We ran GFN1-xTB (tight binding) on trigonal In4NP3 (P3m1, No. 156) and found that its B_0 is 65 GPa. When tetragonal ordered Hf0.8Zr0.2Co (P4/mmm, No. 123) is calculated with PET-OMat-S (machine-learned potential), the B_0 is 139 GPa. When trigonal HfTaSe3Te (P3m1, No. 156) is calculated with r²SCAN+rVV10, the B_0 is 36 GPa. When hexagonal Hf3IrAu2Al3 (P-62m, No. 189) is calculated with PET-OMat-S (machine-learned potential), the B_0 is 141 GPa. When tetragonal V2NbCo3 (P4/mmm, No. 123) is calculated with hybrid DFT (HSE06) (remark: doubtful: it relaxed to a cell whose proportions differ from the given one's by over 8%), the B_0 is 177 GPa. We ran PET-OMat-S (machine-learned potential) on tetragonal Fe4Al3Ge (P4/mmm, No. 123) and found that its B_0 is 166 GPa. When monoclinic Cd4SnSiO8 (P2/m, No. 10) is calculated with SevenNet-l3i5+D3(BJ) (machine-learned potential), the B_0 is 157 GPa. When hexagonal HfTiAsB (P63mc, No. 186) is calculated with PET-MAD-S 1.6 (machine-learned potential), the B_0 is 148 GPa.